DFT results

We ran PBEsol on Ir4Sb4Se3S in R3 and found that its energy of mixing from IrSbSe and IrSbS in the P213 structure is 8.670 meV/atom.